Computed values

We ran HSE06 on r2SCAN+rVV10 geometries on a substrate-free Hf0.5Zr0.5O2 film 6 cation layers thick, cut parallel to the (110) plane of the tetragonal P42/nmc crystal (indexed on a 3.6 × 3.6 × 5.2 Å cell, Hf and Zr in alternate planes, with 1 × (O replaced by 2 F) on each face per 26 Å² cell) (remark: not checked against measurements; the bare film is only metastable; it may have no barrier to the lower form; only metastable) and found that its energy change from the bare film (per O replaced by 2 F, taking up HF and giving off H2O, negative if favorable) is -2.540 eV and its change in ionisation energy from the bare film (from the bulk band edge, mean of both faces) is 0.47 eV.